Calculated properties

crystal; symmetry; functional; remark; result
ScCrV2O6; #1; r2SCAN+U and HSE06; signs depend on the cell's orientation; "piezoelectric modulus d21 0.4 pC/N; piezoelectric modulus d22 -0.1 pC/N; piezoelectric modulus d23 0.1 pC/N; piezoelectric modulus d24 2.9 pC/N; piezoelectric modulus d25 1.9 pC/N; piezoelectric modulus d26 5.0 pC/N"
In2Cr3F8; #2; r2SCAN+U+rVV10 and HSE06; -; frequency of the highest polar LO mode 594 cm-1
silver potassium carbonate; #73; r²SCAN; -; gravimetric heat capacity at constant volume (298 K) 0.508 kJ/(kg K)
lanthanum chromate(V); #141; r2SCAN+U; -; "average vibrational frequency of the lanthanum atoms 136 cm-1; average vibrational frequency of the chromium atoms 397 cm-1; average vibrational frequency of the oxygen atoms 400 cm-1"